Computed values

SiHF₂CH₃ + HF → SiHF₃ + CH₄ (gas-phase protonolysis) by ωB97X-D3(BJ) -> Si-C distance (reacting bond in the first reactant) 1.84 Å, Si-C Mayer bond order (reacting bond in the first reactant) 1.14, Hirshfeld charge on the Si in the first reactant 0.52 e, H-F distance (reacting bond in the second reactant) 0.93 Å, H-F Mayer bond order (reacting bond in the second reactant) 0.97
third transition state in the aqueous cleavage of the Si-C bond of SiF3-CH2NH2 (a cluster model of a low-k film, as made or after a plasma) by water, 3 further explicit waters, in pure water, associative path; at this point: Si-C breaks and H transfer by B3LYP-D4/C-PCM -> Si-C distance (bond to the leaving group) 2.445 Å, magnitude of the imaginary frequency 1133 cm-1